| compound | symmetry | system | theory | result |
|---|---|---|---|---|
| V2Ga | - | (110) slab, t ≈ 11 Å, outermost Ga atoms replaced with Sn | GGA-PBEsol | avg. NN distance rNN 2.502 Å; distance between the outermost atomic planes 9.963 Å; separation between a replacement atom and the closest atom in the rest of the thin film 2.730 Å |
| Zr3GeO | Cmcm, No. 63 | (100) slab, thickness t = 5.3 Å | r²SCAN | avg. NN distance rNN 2.324 Å; film thickness t from the outermost nuclear positions 4.019 Å; shortest interatomic distance d_min 2.182 Å |
| ordered Sr0.25Ca0.75Cu | P3m1, No. 156 | (11-20) slab, thickness t = 8.3 Å | r²SCAN | avg. NN distance rNN 2.681 Å; film thickness t from the outermost nuclear positions 6.488 Å; shortest interatomic distance d_min 2.354 Å |
| Y2ScAlN4 | C2/m | (010) surface, 4.9 Å film | GGA-PBEsol | avg. NN distance rNN 2.080 Å; film thickness t from the outermost nuclear positions 3.393 Å; shortest interatomic distance d_min 1.838 Å |
| Fe2Pd8Sb | C2/m | (100) surface, 13.3 Å film | GGA-PBEsol | avg. NN distance rNN 2.573 Å; film thickness t from the outermost nuclear positions 12.01 Å; shortest interatomic distance d_min 2.467 Å |
| Ni2Cu7 | P-31m, No. 162 | (10-10) slab, thickness t = 15.0 Å | r²SCAN | avg. NN distance rNN 2.455 Å; film thickness t from the outermost nuclear positions 13.67 Å; shortest interatomic distance d_min 2.356 Å |
| Fe5Ir | Cmmm, No. 65 | (010) slab, thickness t = 17.3 Å | r²SCAN | avg. NN distance rNN 2.491 Å; film thickness t from the outermost nuclear positions 16.01 Å; shortest interatomic distance d_min 2.475 Å |
| HgTl2SnI4 | C2/m, No. 12 | (010) slab, thickness t = 11.6 Å | HSE | avg. NN distance rNN 3.238 Å; film thickness t from the outermost nuclear positions 9.508 Å; shortest interatomic distance d_min 2.959 Å |
| Ru4Rh5 | I4/mmm, No. 139 | (100) slab, thickness t = 8.0 Å | r²SCAN | avg. NN distance rNN 2.557 Å; film thickness t from the outermost nuclear positions 6.514 Å; shortest interatomic distance d_min 2.470 Å |
| Sc2PtPdGa4 | Amm2 | (010) surface, 10.6 Å film | r²SCAN | avg. NN distance rNN 2.604 Å; film thickness t from the outermost nuclear positions 8.655 Å; shortest interatomic distance d_min 2.512 Å |
| In4GaNAs4 | I-4, No. 82 | (100) slab, thickness t = 9.1 Å | r²SCAN | avg. NN distance rNN 2.360 Å; film thickness t from the outermost nuclear positions 7.994 Å; shortest interatomic distance d_min 2.165 Å |
| ZrNbSi | Pnma, No. 62 | (010) slab, thickness t = 7.2 Å | r²SCAN | avg. NN distance rNN 2.638 Å; film thickness t from the outermost nuclear positions 5.409 Å; shortest interatomic distance d_min 2.577 Å |
| WRuB4 | P-6m2, No. 187 | (11-20) slab, thickness t = 7.3 Å | r²SCAN | avg. NN distance rNN 1.889 Å; film thickness t from the outermost nuclear positions 5.628 Å; shortest interatomic distance d_min 1.678 Å |
| Hg2ZnTe3 | Cc, No. 9 | (010) slab, thickness t = 6.8 Å | HSE | avg. NN distance rNN 2.672 Å; film thickness t from the outermost nuclear positions 4.971 Å; shortest interatomic distance d_min 2.601 Å |
| Y2GeCl2 | P-3m1, No. 164 | atomically thin sheet, number of layers: 2 | HSE06+D3 | avg. NN distance rNN 2.819 Å; distance between the outermost atomic planes 15.72 Å; mean interlayer distance 9.385 Å |
| TiPt3Si6 | P3m1, No. 156 | (11-20) slab, thickness t = 7.6 Å | r²SCAN | avg. NN distance rNN 2.403 Å; film thickness t from the outermost nuclear positions 6.659 Å; shortest interatomic distance d_min 2.342 Å |
| IrRhCoCu | P3m1, No. 156 | (11-20) slab, thickness t = 6.6 Å | GGA-PBEsol | avg. NN distance rNN 2.469 Å; film thickness t from the outermost nuclear positions 5.141 Å; shortest interatomic distance d_min 2.406 Å |
| ZrCo2P2 | - | (100) slab, ca. 7 Å thick, in the ordered crystal's own setting, outermost Co sites occupied by Ni | GGA-PBEsol | avg. NN distance rNN 2.254 Å; distance between the outermost atomic planes 5.804 Å; separation between a replacement atom and the closest atom in the rest of the thin film 2.127 Å |
| AuZn2Ga | - | (110) slab, t ≈ 7 Å, outermost Au atoms replaced with Ag | GGA-PBEsol | avg. NN distance rNN 2.587 Å; distance between the outermost atomic planes 4.993 Å; separation between a replacement atom and the closest atom in the rest of the thin film 2.590 Å |
| W5Ag3 | Immm, No. 71 | (100) slab, thickness t = 8.3 Å | r²SCAN | avg. NN distance rNN 2.604 Å; film thickness t from the outermost nuclear positions 7.151 Å; shortest interatomic distance d_min 2.480 Å |
| Ru2CuAl3 | P4/nmm, No. 129 | (100) slab, thickness t = 10.6 Å | r²SCAN | avg. NN distance rNN 2.516 Å; film thickness t from the outermost nuclear positions 8.593 Å; shortest interatomic distance d_min 2.441 Å |
| Ca4Ag2InGa | R-3m, No. 166 | (11-20) slab, thickness t = 5.2 Å | r²SCAN | avg. NN distance rNN 2.990 Å; film thickness t from the outermost nuclear positions 3.004 Å; shortest interatomic distance d_min 2.909 Å |
| TiAsS4 | P2/m | sheet, 2 layers | r2SCAN+D3(BJ) | avg. NN distance rNN 2.412 Å; distance between the outermost atomic planes 8.583 Å; mean interlayer distance 5.784 Å |
| RhCo | P4mm, No. 99 | (110) slab, thickness t = 5.5 Å | GGA-PBEsol | avg. NN distance rNN 2.446 Å; film thickness t from the outermost nuclear positions 3.730 Å; shortest interatomic distance d_min 2.315 Å |
| Mn6CN2 | P-31m | (11-20) surface, 4.7 Å film | GGA-PBEsol | avg. NN distance rNN 1.875 Å; film thickness t from the outermost nuclear positions 3.960 Å; shortest interatomic distance d_min 1.835 Å |
| Ca2VIr3 | P63/mmc | (10-10) surface, 14.2 Å film | r²SCAN | avg. NN distance rNN 2.660 Å; film thickness t from the outermost nuclear positions 13.20 Å; shortest interatomic distance d_min 2.472 Å |
| SrAu2Sn2 | P21/m | (010) surface, 6.9 Å film | r²SCAN | avg. NN distance rNN 2.882 Å; film thickness t from the outermost nuclear positions 5.294 Å; shortest interatomic distance d_min 2.705 Å |
| LiBa2AgP2 | P-6m2, No. 187 | (11-20) slab, thickness t = 4.4 Å | HSE | avg. NN distance rNN 2.636 Å; film thickness t from the outermost nuclear positions 2.598 Å; shortest interatomic distance d_min 2.350 Å |
| ScPdSi | Pnma | (001) surface, 7.5 Å film | r²SCAN | avg. NN distance rNN 2.542 Å; film thickness t from the outermost nuclear positions 6.122 Å; shortest interatomic distance d_min 2.422 Å |
| W2Mo3S2Se8 | Cm, No. 8 | atomically thin sheet, number of layers: 2 | r2SCAN+D3(BJ) | avg. NN distance rNN 2.476 Å; distance between the outermost atomic planes 9.989 Å; mean interlayer distance 6.495 Å |
| Ta2N | P-31m | (10-11) surface, 6.7 Å film | r²SCAN | avg. NN distance rNN 2.079 Å; film thickness t from the outermost nuclear positions 5.689 Å; shortest interatomic distance d_min 2.041 Å |
| PbAl2ZrO6 | P-3m1, No. 164 | (11-20) slab, thickness t = 5.2 Å | HSE | avg. NN distance rNN 1.886 Å; film thickness t from the outermost nuclear positions 3.781 Å; shortest interatomic distance d_min 1.696 Å |